[PBEsol + non-self-consistent spin-orbit coupling on rescaled r²SCAN geometries] MoSi2 [I4/mmm, No. 139], freestanding NW (wire axis ∥ [110], D = 0.82 nm), 18 atoms per repeat, as Mo6Si12 (remark: functionals differ widely on its moments; its moments gain little, and may vanish with more k-points): DOS at EF = 0.629 states/(eV atom)
[HSE06 hybrid DFT] InAl7N8 [Cm], interstitial Ti, an ordered alloy (remark: a lower state may be missing; this method missed its lab check on levels): PL FWHM (300 K, electron capture, initial charge +3) = 0.65 eV
[r²SCAN ΔSCF on r²SCAN+rVV10 geometries] (101)-oriented α-cristobalite SiO2 with surface concentrations of 2.4 × 10¹⁴ OSi(CH3)3/cm² and 2.4 × 10¹⁴ OH/cm², Cl atom (bonded to Al) of intact adsorbed AlMe2Cl, coverage 0.61 per nm² (remark: not checked against measurements; one of several forms of this termination): core-level Cl 2p3/2 binding-energy shift (relative to Cl bonded to Al in gaseous AlMe2Cl) = -2.10 eV, initial-state part of the Cl 2p3/2 shift (relative to Cl bonded to Al in gaseous AlMe2Cl) = -1.02 eV, final-state (screening) part of the Cl 2p3/2 shift (relative to Cl bonded to Al in gaseous AlMe2Cl) = -1.08 eV
[LAK + Boltzmann transport with a constant relaxation time] PdMgCa [Pnma, No. 62], r2SCAN structure, axes b < a < c (remark: the same calculation in r2SCAN missed its lab check on Hall coefficients for a constant mean free path): ordinary Hall effect (OHE) coefficient in a weak a-axis magnetic field at 295 K (negative for electrons) = -1.99 ×10⁻¹⁰ m³/C, ordinary Hall coefficient R0 at 295 K in a weak field parallel to b (negative for electron-like carriers) = 0.146 ×10⁻¹⁰ m³/C, ordinary weak-field Hall coefficient at 295 K with the field along the c axis (negative for electron-like carriers) = -0.848 ×10⁻¹⁰ m³/C, low-field ordinary Hall constant at 295 K, averaged over field directions (positive if hole-like) = -0.898 ×10⁻¹⁰ m³/C
[r2SCAN meta-GGA] cubic Y2O3 [Ia-3, No. 206], interstitial Li diffusion, path: the lowest for long-range travel, charge +1 (remark: not checked against measurements): lowest principal value of the migration dipole tensor, P_saddle − ⟨P_ground⟩ with the ground state averaged over its orientations (positive when it dilates the lattice) = -3.7 eV, middle eigenvalue of ΔP = P_saddle − ⟨P_ground state⟩, with ⟨ ⟩ the average over orientations (positive for lattice expansion) = -3.7 eV, largest principal value of the saddle-point elastic dipole tensor relative to the orientationally averaged ground-state dipole tensor (positive for lattice expansion) = -0.4 eV
[r²SCAN+rVV10] P21/c monoclinic phase of ZrO2 with Mg dopants at 3.12% of cation sites and charge-neutralizing O vacancies at 1.56% of sites, clamped to the polar phase's (001) plane at 0% biaxial strain, in its own lowest orientation, one quasi-random Zr31MgO63 cell: mean Mg charge state from Bader partitioning, positive for electron loss = 1.77 e, mean Zr charge state from Bader partitioning, positive for electron loss = 2.68 e, mean O charge state from Bader partitioning, positive for electron loss = -1.35 e
[rev-vdW-DF2] SiClCH3 adsorbed on Si-terminated TiSi(210) (axes b < c < a): net atoms-in-molecules (AIM) charge of the adsorbate = -0.40 e, ΔΦ (after minus before adsorption) at one adsorbate per 0.97 nm² = -0.23 eV, highest harmonic wavenumber of the adsorbate = 3035 cm-1
[rev-vdW-DF2] β-Si3N4(0001) with 6.0 NH2 and 6.0 NH per nm², band of the umbrella of CH3 bonded to Si (2 modes per cell) at the reacting site after the step N-H* + SiMe3Cl → N-SiMe2Cl* + CH4, 1.5 nm² cell (remark: such values missed their lab check in r2SCAN+rVV10; the product may have lower forms): intensity-weighted mean harmonic frequency = 1235 cm-1
[r²SCAN+rVV10] one Cr atom on free-standing monolayer h-BN with a four-atom hole (one N and its three neighbours) whose 6 rim atoms are replaced by O, where it lands, in a periodic sheet of 68 atoms: E_HOMO − E_vac (atom side) = -3.00 eV, LUMO level, with the atom-side vacuum level as zero = -1.35 eV
[LAK ΔSCF on r²SCAN geometries] a-HfO2/a-SiO2 between TiN(001) electrodes with 1.7 extra O atoms per nm², added Si atom (bonded to 4 O at 1.62 to 1.68 Å; 3.4 Å into the amorphous HfO2 from the electrode's outer plane) at Si on Hf's site (3.4 Å into the amorphous HfO2 from the electrode's outer plane) in a stack (remark: atoms' shifts narrowly missed their lab check; one small model of the interface; includes a wider rearrangement of the stack; the shift's zero is unsure by a few tenths of an eV; the frozen core made Si's shifts 12% too large in test molecules; includes this model's interface dipole): EB(Si 2p) − ⟨EB⟩(Si 2p in defect-free amorphous SiO2, 3–5.5 Å from the metal) = -0.23 eV
[HSE06 on r²SCAN geometries] amorphous In-Ga-Zn oxide (In:Ga:Zn = 2:1:1), H atom (neighbours Zn at 1.64 Å (which has 2 O), In at 1.89 Å (5 O); nearest O at 2.50 and 2.60 Å; H at 2.25 Å) at an O vacancy holding two H (charge 0; as two H on metals; the missing O was bonded to 1 In, 1 Ga and 1 Zn; nearest metals Zn at 1.5 Å, Ga at 2.0 Å, In at 2.2 Å, Ga at 2.8 Å and Zn at 3.7 Å) (remark: such values missed their lab check, which had only other elements; a learned potential made the glass): nuclear quadrupole coupling constant C_Q of ²H = 0.049 MHz, asymmetry ηQ of the quadrupole coupling tensor = 0.71
[rev-vdW-DF2//PBE0-D3(BJ)] the gas-phase reaction vtms → Si(CH2)(CH3)2 + C2H4, vtms: vinyltrimethylsilane, SiC5H12 (remark: the same calculation in ωB97M-V missed its lab check on main-group barriers): activation enthalpy of an individual reaction step at 298 K = 321.0 kJ/mol
[rev-vdW-DF2] Al(CH3)I2 adsorbed on Mo(110) (remark: a bond is so stretched that an adsorbate may be little more than its pieces; a pose with a barely broken bond is lower; some starts fell apart, so it may be short-lived): shortest Al–Mo bond length between adsorbate and surface = 2.66 Å, shortest I–Mo bond length between adsorbate and surface = 2.79 Å, internal Al-C bond length of the adsorbate = 1.97 Å, internal C-H bond length of the adsorbate = 1.10 Å, internal Al-I bond length of the adsorbate = 3.15 Å
[HSE06 on r²SCAN geometries] amorphous oxide of In and Zn in the atomic ratio 1:2, Zn atom (bonded to 4 O; 3.92 Å from the defect) at an O vacancy (charge 0; the missing O was bonded to 2 In and 2 Zn; nearest metals In at 1.5 Å, Zn at 1.9 Å, In at 2.6 Å, Zn at 3.0 Å and Zn at 3.0 Å) (remark: such values missed their lab check; a learned potential made the glass): nuclear quadrupole coupling constant C_Q of ⁶⁷Zn = 33.4 MHz
[HSE06 hybrid DFT] C [Fd-3m], interstitial N, neutral, 1 unpaired electron (remark: from a small supercell, whose images affect the defect strongly): N self-force constant along the softest principal axis = 11.2 eV/Å², intermediate principal on-site spring constant k_mid of nitrogen = 74.3 eV/Å², maximum principal value of the onsite force-constant tensor Φii of the nitrogen atom = 111 eV/Å²
[r²SCAN+rVV10] bare RuAl (110) substrate, Cl atom (bonded to Ru of the surface) of intact adsorbed SOCl2, coverage 1.00 per nm² (remark: partly dissociated, with a bond stretched by over 18%; at best metastable, as a reacted form is lower): d(Cl–Ru_surf) = 2.37 Å, height z (z = 0 at the top heavy atom of the adsorbate-free surface) = 2.4 Å
[transition-state theory on HSE06-D3(BJ)//r²SCAN+rVV10] hydroxyl-terminated α-Al2O3(0001), 15.3 bridging OH per nm², reaction O-H* + RuCp2 → O-Ru(C5H5)* + CpH (first ligand exchange), 1.37 nm² cell (remark: r2SCAN+rVV10 missed its lab check on barriers; a lower path may exist): log10 k (s⁻¹) for barrier crossing from the adsorbed state, 100 °C = -37.4, log10 k (s⁻¹) for barrier crossing from the adsorbed state, 200 °C = -26.7, log10 k (s⁻¹) for barrier crossing from the adsorbed state, 300 °C = -19.8, log10 k (s⁻¹) for barrier crossing from the adsorbed state, 400 °C = -14.9
[r²SCAN+rVV10] ZrCl4 adsorbed on Si(111), with one H on each top Si atom, coverage 0.87 per nm², intact: net QTAIM charge of the adsorbate = -0.03 e, shift in the local vacuum level above the surface upon adsorption = 0.31 eV
[LAK on r²SCAN geometries] amorphous phase of In-Ga-Zn-O with 1:3:6 cation stoichiometry, In atom (neighbours O at 2.11, 2.14, 2.18, 2.22, 2.23 and 2.30 Å; nearest metal Zn at 3.13 Å; 2.89 Å from the defect) at interstitial H (charge +1; as a hydroxyl; nearest metals Ga at 2.3 Å, Zn at 2.5 Å, In at 2.6 Å, In at 2.9 Å and Ga at 2.9 Å) (remark: such values missed their lab check, which had only other elements; a learned potential made the glass): indium-115 quadrupolar coupling C_Q = -185 MHz, asymmetry ηQ of the quadrupole coupling tensor = 0.36
[r²SCAN+rVV10 on rescaled rev-vdW-DF2 geometries] I in place of one W atom 3.1 Å below the Si-terminated tetragonal WSi2(112) surface (remark: the same calculation in rev-vdW-DF2 missed its lab check on pure metals; metastable, as a structure with a displaced host atom lies over 1 eV lower; reference state: metastable, as a structure with a displaced host atom lies lower): segregation energy relative to the equivalent site 5.1 Å below the surface (negative if this site is favored) = -1.36 eV
[B2GP-PLYP-D3(BJ)//ωB97X-D3(BJ)] dissociative electron capture by Al(SH)3 in the gas phase giving Al(SH)2 + SH⁻ (remark: not checked against measurements): thermochemical reaction threshold ΔE(0 K) = 1.72 eV
[r²SCAN with semicore states] amorphous phase of In-Ga-Zn-O with 1:1:4 cation stoichiometry, O atom (bonded to 1 In, 1 Ga and 2 Zn at 1.81 to 2.59 Å), defect-free, quenched sample 2 (remark: such values missed their lab check; a learned potential made the glass): ¹⁷O C_Q = 2.08 MHz
[ωB97M(2)//PBE0-D3(BJ)] the gas-phase reaction La(iPr-amd)3 + H2O → La(OH)(iPr-amd)2 + HiPr-amd, iPr-amd: N,N'-diisopropylacetamidinato (remark: not checked against measurements): ΔH_rxn at 298 K = 26.5 kJ/mol
[scalar-relativistic MP2] two-atom system of uncharged Na and Si in free space, lowest electronic state found, relative to the separate atoms (remark: not checked against measurements): potential energy of interaction with the atoms 1.4 Å apart = 9.748 eV, potential energy of interaction with the atoms 1.5 Å apart = 7.096 eV, potential energy of interaction with the atoms 1.6 Å apart = 5.024 eV, potential energy of interaction with the atoms 1.8 Å apart = 2.056 eV, potential energy of interaction with the atoms 2 Å apart = 0.248 eV, potential energy of interaction with the atoms 2.2 Å apart = -0.748 eV